Simulation summary

Compound  System  Method  Remark  Isotropic ¹⁷⁷Hf hyperfine coupling a [MHz]  Axial ¹⁷⁷Hf hyperfine coupling b (A∥ = a + 2b) [MHz]
ferroelectric orthorhombic hafnium oxide  La dopant on a Hf site, charge 0, spin 1/2, about C1 symmetry, nucleus: Hf with 7 O at 2.04 to 2.25 Å, 3.13 Å from the atom with the most spin  PBEsol on HSE06 geometries  a lower, rearranged state exists; the electron may be partly the host's own; the isotropic part lacks core polarization  -6.33  -0.25